Computed values

r2SCAN run on Cu3AsS4 (#215) finished: magnetization M = 0.00 μB per atom
r2SCAN run on SrBa3Sb2O9 (#176) finished: magnetization M = 0.00 μB per atom
r2SCAN+rVV10 run on SnSc3B (#221) finished: magnetization M = 0.00 μB per atom
r2SCAN run on WSr3O6 (#14) finished: magnetization M = 0.00 μB per atom
r2SCAN run on Tl3PdBa (#107) finished: magnetization M = 0.00 μB per atom
r2SCAN+rVV10 run on Zr3InN (Pm-3m) finished: magnetization M = 0.00 μB per atom
r2SCAN+rVV10 run on GeSb3Te6 (#11) finished: magnetization M = 0.00 μB per atom
HSE06+D3 run on In12Y11LaS36 (#6) finished: magnetization M = 0.00 μB per atom